r²SCAN+D3(BJ) predicts that ordered Ga0.75Al0.125In0.125As0.75Sb0.25 (space group #6) (remark: doubtful: the gap is so narrow that the bands may be inverted) has a hole effective mass m_h* harmonically averaged over directions of 0.096 m_e.
mBEEF gives Br6PtRa (space group #166) a hole effective mass m_h* harmonically averaged over directions of 1.761 m_e.
HISS predicts that Cs2PdSe2 (space group #55) (remark: doubtful) has a hole effective mass m_h* harmonically averaged over directions of 1.749 m_e.
HSE06 hybrid DFT gives Al5As2N3 (space group #5) a hole effective mass m_h* harmonically averaged over directions of 1.207 m_e.
TASK predicts that ordered WS1.5Te0.5 (space group #10) has a hole effective mass m_h* harmonically averaged over directions of 0.836 m_e.
DFT (PBEsol) predicts that La2OSe2 (space group Cmcm) (remark: doubtful) has a hole effective mass m_h* harmonically averaged over directions of 0.659 m_e.
mTASK gives AgGaP2Se4S2 (space group C2) (remark: doubtful) a hole effective mass m_h* harmonically averaged over directions of 1.143 m_e.
r²SCAN+D3(BJ) predicts that C4CuN3 (space group #46) (remark: doubtful: it relaxed to a cell whose proportions differ from the given one's by over 8%) has a hole effective mass m_h* harmonically averaged over directions of 1.441 m_e.
rev-vdW-DF2 gives O8PbSn5 (space group #2) a hole effective mass m_h* harmonically averaged over directions of 0.944 m_e and an excess enthalpy over a mechanical mixture of P21/c Sn3O4 and P21/c Pb3O4 of 92.27 meV atom⁻¹.
r2SCAN meta-GGA predicts that ScGaAl2N4 (space group Pm) has a hole effective mass m_h* harmonically averaged over directions of 2.914 m_e.
HISS+SOC gives Cu2HfSe3 (space group #11) (remark: doubtful) a hole effective mass m_h* harmonically averaged over directions of 0.747 m_e.
rVV10 predicts that a 2D sheet of ordered W0.5Mo0.5S0.5Se1.5 (space group #10) (2 layers) has a hole effective mass m_h* harmonically averaged over directions of 1.385 m_e.
DFT (PBEsol) gives CsHg3RbS8Sn2 (space group #1) (remark: doubtful) a hole effective mass m_h* harmonically averaged over directions of 1.163 m_e.
r²SCAN-L gives CuLi5O4 (space group #2) (remark: doubtful) a hole effective mass m_h* harmonically averaged over directions of 2.519 m_e.
optB88-vdW predicts that CsTlK2S2 (space group Pmn21) has a hole effective mass m_h* harmonically averaged over directions of 1.216 m_e.
rSCAN gives pyrochlore Sc2Si2O7 (space group Fd-3m) a hole effective mass m_h* harmonically averaged over directions of 1.406 m_e.
DFT (PBEsol) predicts that ordered Mg0.75Zn0.25CN2 (space group #5) has a hole effective mass m_h* harmonically averaged over directions of 2.084 m_e and an excess enthalpy over a mechanical mixture of I-42d ZnCN2 and I-42d MgCN2 of 1.133 meV atom⁻¹.
GLLB-SC predicts that ordered Si0.5Ge0.5SSe (space group #4) (remark: doubtful) has a hole effective mass m_h* harmonically averaged over directions of 2.038 m_e.
r2SCAN meta-GGA gives GdNb2O8Y (space group #119) a hole effective mass m_h* harmonically averaged over directions of 1.593 m_e, a highest spin moment of any atom of 6.753 Bohr magnetons and an excess enthalpy over a mechanical mixture of I41/amd GdNbO4 and I41/amd YNbO4 of 0.952 meV atom⁻¹.
GAM predicts that Mg4ZnCdO6 (space group C2) has a hole effective mass m_h* harmonically averaged over directions of 1.027 m_e and a highest Γ-point phonon frequency of the simulation cell of 538.2 cm^-1.
r2SCAN meta-GGA predicts that LaO7Si2Y (space group #5) (remark: doubtful) has a hole effective mass m_h* harmonically averaged over directions of 2.404 m_e.
mTASK gives a sheet of TiSnPtS6 (space group R3) (2 layers) a hole effective mass m_h* harmonically averaged over directions of 0.569 m_e.
r2SCAN meta-GGA gives ordered GaAlTe1.5Se1.5 (space group #1) a hole effective mass m_h* harmonically averaged over directions of 0.585 m_e and an excess enthalpy over a mechanical mixture of Cc GaAlTe3 and Cc GaAlSe3 of 31.88 meV atom⁻¹.
DFT (PBEsol) predicts that O8SnTiZr2 (space group #21) (remark: doubtful) has a hole effective mass m_h* harmonically averaged over directions of 6.505 m_e.
MS0 gives a sheet of LuOBr (space group R-3m) (2 layers) a hole effective mass m_h* harmonically averaged over directions of 1.475 m_e.
r²SCAN+D3(BJ)-ATM+SOC gives ordered Ga0.2Al0.8As0.6Sb0.4 (space group #119) a hole effective mass m_h* harmonically averaged over directions of 0.193 m_e.
optB88-vdW predicts that CuS3SnY (space group #40) has a hole effective mass m_h* harmonically averaged over directions of 0.802 m_e.
DFT (PBEsol) gives InCuHfS3 (space group P21/m) a hole effective mass m_h* harmonically averaged over directions of 0.424 m_e.
optB88-vdW predicts that ZrSnS4 (space group Imma) (remark: doubtful: the gap is so narrow that the bands may be inverted) has a hole effective mass m_h* harmonically averaged over directions of 0.680 m_e.
r²SCAN+SOC gives AsClSr2 (space group #166) a hole effective mass m_h* harmonically averaged over directions of 0.709 m_e.
r²SCAN+D3(BJ) predicts that a 2D sheet of ordered BiSbS0.5Te2.5 (space group #10) (2 layers) has a hole effective mass m_h* harmonically averaged over directions of 0.522 m_e.
DFT (PBEsol) gives Ca2CdO3 (space group #71) a hole effective mass m_h* harmonically averaged over directions of 1.095 m_e, a Voigt–Reuss–Hill shear modulus of 66.16 GPa, an aggregate Young's modulus Y (VRH) of 168.4 GPa, a ν (Hill average) of 0.272 and a longitudinal sound velocity v_l (polycrystalline) of 6.493 km s⁻¹.